DFT results

Task: estimate the RPBE//rev-vdW-DF2 result for Mo(C6H6)(NH3)(ad) → Mo(C6H6)(NH2)(ad) + H(ad) on β-Mo2N(001) (Mo/N-terminated) (remark: this method puts whole depositions too far uphill; close to its periodic image, so may depend on the cell's size).
Answer: reaction energy (each species adsorbed separately) -1.00 eV

Task: estimate the LDA on r²SCAN+rVV10 geometries result for the short-circuited TiN(111)/wz-Al0.67Sc0.33N(0001)/TiN(111) heterostructure with each electrode terminated by its Ti plane (8 cation planes thick, ordered alloy with zigzag chains of the rarer cation, rock-salt TiN strained to fit the film, abrupt single-domain model, with 1 N added for each outermost cation at its top interface, polarized toward the top interface) (remark: not checked against measurements; the electrode is strained by up to 5.6%; includes any change in the interface's reconstruction).
Answer: energy change from the stoichiometric interface (relative to N2 at 0 K, uncorrected) -2.85 eV per N added

Q: What does rev-vdW-DF2 give for the reaction Ti(NH3)I* → Ti(NH3)* + I* on N/Ti-terminated TiN(100)?
A: The Ti-I distance in the transition state (breaking bond) is 3.85 Å, the magnitude of the transition state's imaginary frequency (rigid slab) is 33 cm-1, the net Bader charge on the adsorbate in the transition state is 0.09 e and the zero-point correction to the forward barrier is -0.01 eV.

Q: What does r²SCAN give for O at the (20-21)[1-210] symmetric tilt grain boundary in hcp Ru (most stable interstitial site, one solute atom per 0.72 nm²) (remark: this method missed its lab check)?
A: The segregation energy from an interstitial site in bulk Ru (negative if bound) is -1.19 eV.

Task: estimate the TASK on r²SCAN+rVV10 geometries result for 2H-MoS2:Nb (P63/mmc, 12.5% Mo-site substitution, [Nb] = 2.3×10²¹ cm⁻³) (bulk layered host at its undoped r2SCAN+rVV10 lattice constants, regularly spaced neutral dopants, without spin-orbit effects) (remark: the same calculation in HSE06 missed its lab check).
Answer: optical effective mass along c (undoped host with as many holes in rigid bands) 1.17 m_e and optical effective mass perpendicular to c (undoped host with as many holes in rigid bands) 0.853 m_e

Q: What does B2GP-PLYP-D3(BJ)//ωB97X-D3(BJ) give for the gas-phase dissociative electron attachment e⁻ + PEt2 → PEt⁻ + C2H5 (remark: not checked against measurements)?
A: The thermochemical threshold energy at 0 K is 2.05 eV.

Task: estimate the r²SCAN on HSE06 geometries result for Ru on Hf's site in monoclinic HfO2 (space group P21/c) (charge -1, spin 1/2, about C1 symmetry, nucleus: Hf with 7 O at 2.04 to 2.24 Å, 3.15 Å from the atom with the most spin) (remark: hardly checked against measurements for such a metal; the isotropic part lacks core polarization).
Answer: isotropic ¹⁷⁷Hf hyperfine coupling a 18.6 MHz and axial ¹⁷⁷Hf hyperfine coupling b (A∥ = a + 2b) 0.54 MHz

Q: What does rev-vdW-DF2 give for NBN* → BN* + N* on Ir(111) (remark: this method missed its lab check)?
A: The activation barrier from the adsorbed reactant is 0.92 eV.